Simulation summary

S₃Sn₂Tl₂ (space group C2/c), neutral Sn vacancy, 28-atom cell, from the pure elements by r2SCAN+SOC (remark: doubtful: it includes the strain energy of another functional's geometry) → defect formation energy 1.39 eV
Ge2SSe, neutral Se vacancy in a sheet, 32-atom cell, from the pure elements by LDA (remark: doubtful: it includes the strain energy of another functional's geometry) → defect formation energy 2.11 eV
NiRu₂W (space group P4/mmm), neutral N interstitial, 32-atom cell, from the pure elements by optB86b-vdW (remark: doubtful: it includes the strain energy of another functional's geometry) → defect formation energy 0.67 eV
AlBaGaS₄ (space group P4/nbm), neutral Ga-on-Al antisite, 28-atom cell, from the pure elements by PBEsol → defect formation energy 1.00 eV
GePd₄ (space group Cmmm), neutral H interstitial, 30-atom cell, Ge-rich by r2SCAN → defect formation energy -0.09 eV
BaMg2PtAu (space group I4mm), neutral C interstitial, 25-atom cell, from the pure elements by LDA (remark: doubtful: it includes the strain energy of another functional's geometry) → defect formation energy 1.86 eV
PdRh₂Sn (space group I4/mmm), neutral Pd vacancy, 32-atom cell, from the pure elements by vdW-DF-cx (remark: doubtful: it includes the strain energy of another functional's geometry) → defect formation energy 1.33 eV
Pb3SnSeTe3 (space group Pmm2), neutral Te-on-Sn antisite, 32-atom cell, from the pure elements by HSE06 (remark: doubtful: it includes the strain energy of another functional's geometry) → defect formation energy 1.71 eV
MgO₆WZn₂ (space group R3), neutral O vacancy (4-fold site), 40-atom cell, from the pure elements by r2SCAN+D3(BJ)-ATM → defect formation energy 5.06 eV
Fe3Co5 (space group R-3m), neutral B interstitial, 32-atom cell, Fe-rich by r2SCAN+rVV10 → defect formation energy 1.82 eV
Sr2TiGaO6 (space group Fm-3m), neutral Sr vacancy, 30-atom cell, from the pure elements by PBEsol → defect formation energy 9.45 eV
cubic CuF₃K, neutral F vacancy, 40-atom cell, from the pure elements by r2SCAN → defect formation energy 3.21 eV
La4GePTe2 (space group P2/m), neutral La vacancy (next to 1 Ge, 2 P and 3 Te), 32-atom cell, from the pure elements by r2SCAN+SOC (remark: doubtful: it includes the strain energy of another functional's geometry) → defect formation energy 3.95 eV
Pd₃Sn (space group I4/mmm), neutral H interstitial, 32-atom cell, Pd-rich by PBEsol → defect formation energy 0.26 eV
NbPt₉Zn₂ (space group P4/mmm), neutral Pt vacancy (site 3 of 4), 24-atom cell, from the pure elements by HSE06 (remark: doubtful: it includes the strain energy of another functional's geometry) → defect formation energy 1.98 eV
SnAl2O4 (space group Ama2), neutral Sn vacancy, 42-atom cell, from the pure elements by rMS-RPBEl (remark: doubtful: it includes the strain energy of another functional's geometry) → defect formation energy 3.86 eV
BaIr₄La₈ (space group P1̄), neutral Ir vacancy (site 1 of 2), 26-atom cell, from the pure elements by PBEsol → defect formation energy 2.10 eV
Pb8Se3Te5 (space group P-4m2), neutral Te interstitial, 32-atom cell, from the pure elements by PET-OMat-S (machine-learned potential) → defect formation energy 1.48 eV
Pb2CdSeTe2 (space group P-3m1), neutral Cd-on-Pb antisite, 24-atom cell, from the pure elements by PBEsol → defect formation energy 0.32 eV
PS₈V₄ (space group F4̄3m), neutral S vacancy (4-fold site), 26-atom cell, from the pure elements by LDA (remark: doubtful: it includes the strain energy of another functional's geometry) → defect formation energy 2.23 eV
Co₄InSe₈ (space group F4̄3m), neutral Se vacancy (4-fold site), 26-atom cell, from the pure elements by r2SCAN → defect formation energy 1.68 eV
Ge₃SSn₃Te₅ (space group P1), neutral S-on-Sn antisite (next to 2 S and 4 Te), 24-atom cell, from the pure elements by LDA → defect formation energy 1.14 eV
F₅Li₂Mn (space group C2/c), neutral F vacancy (next to 3 Li and 1 Mn), 32-atom cell, from the pure elements by r2SCAN+rVV10 → defect formation energy 4.07 eV
Cu₃Pt₂Zn₃ (space group Pmmm), neutral Zn vacancy (site 1 of 3), 32-atom cell, from the pure elements by PET-OMat-S (machine-learned potential) → defect formation energy 1.55 eV